Computed values

| compound | space group | system | functional | remark | result |
|---|---|---|---|---|---|
| Zn4V2O9 | P21 | interstitial V, in the growth that favours it most | r2SCAN with HSE06 band edges | further charges may be stable | formation energy at the VBM for charge state +5 -7.21 eV; formation energy at the VBM for charge state +4 -6.39 eV; formation energy at the VBM for charge state +3 -4.75 eV; formation energy at the VBM for charge state +2 -2.33 eV; formation energy at the VBM for charge state +1 0.29 eV |
| monoclinic zirconium oxide | - | nitrogen–scandium defect pair (N_O–Sc_Zr) | HSE | the host may rearrange around N_O–Sc_Zr(+3) | triple donor level (3+/2+) above E_v 1.58 eV; triple donor level (3+/2+) below E_c 3.62 eV |